Computed values

ScNi₂Si₂ (scandium nickel silicide) (I4/mmm, no. 139) by DFT (r2SCAN) → phonon-limited resistivity at 300 K along the best direction in r2SCAN 11.01 μΩ cm
Tb3RhGe3 (C2/m) by DFT (r2SCAN) → phonon-limited resistivity at 300 K along the best direction in r2SCAN 80.23 μΩ cm
Ti5B6 (Cmmm) by DFT (r2SCAN) → phonon-limited resistivity at 300 K along the best direction in r2SCAN 9.61 μΩ cm
La5Ru2 (C2/c) by DFT (r2SCAN) → phonon-limited resistivity at 300 K along the best direction in r2SCAN 215.50 μΩ cm, ratio of the highest to the lowest resistivity by direction in r2SCAN 1.57, phonon-limited resistivity at 77 K by Ziman's formula in r2SCAN 63.48 μΩ cm, rise of the phonon-limited resistivity with temperature at 300 K in r2SCAN 0.339 % per K, Drude lifetime of the electrons at 300 K in r2SCAN 4.5 fs, plasma energy in r2SCAN 1.97 eV
Hf₂GaC (hafnium gallium carbide) (P6₃/mmc, no. 194) by DFT (r2SCAN) → phonon-limited resistivity at 300 K along the best direction in r2SCAN 14.07 μΩ cm, ratio of the highest to the lowest resistivity by direction in r2SCAN 5.25, phonon-limited resistivity at 77 K by Ziman's formula in r2SCAN 3.36 μΩ cm, rise of the phonon-limited resistivity with temperature at 300 K in r2SCAN 0.371 % per K, Drude lifetime of the electrons at 300 K in r2SCAN 13.9 fs, plasma energy in r2SCAN 4.27 eV
Ru₃GaGe₂ (ruthenium gallium germanide) (P3̄m1, no. 164) by DFT (r2SCAN) → phonon-limited resistivity at 300 K along the best direction in r2SCAN 8.49 μΩ cm, ratio of the highest to the lowest resistivity by direction in r2SCAN 1.15, phonon-limited resistivity at 77 K by Ziman's formula in r2SCAN 1.68 μΩ cm, rise of the phonon-limited resistivity with temperature at 300 K in r2SCAN 0.352 % per K, Drude lifetime of the electrons at 300 K in r2SCAN 12.6 fs, plasma energy in r2SCAN 6.61 eV
La₄Zn₂O (lanthanum zinc oxide) (I4/mmm, no. 139) by DFT (r2SCAN) → phonon-limited resistivity at 300 K along the best direction in r2SCAN 50.87 μΩ cm
Ti₂GaGe₃ (titanium gallium germanide) (Amm2, no. 38) by DFT (r2SCAN) → phonon-limited resistivity at 300 K along the best direction in r2SCAN 13.31 μΩ cm, ratio of the highest to the lowest resistivity by direction in r2SCAN 2.98, phonon-limited resistivity at 77 K by Ziman's formula in r2SCAN 2.61 μΩ cm, rise of the phonon-limited resistivity with temperature at 300 K in r2SCAN 0.381 % per K, Drude lifetime of the electrons at 300 K in r2SCAN 18.9 fs, plasma energy in r2SCAN 3.42 eV